| Compound | Symmetry | System | Functional | Change in total cell magnetization due to one vacancy [μ_B] |
|---|---|---|---|---|
| barium strontium niobium fluoride (BaSr2Nb6F20) | C2/c, #15 | neutral point defect V_Nb | r²SCAN | 1 |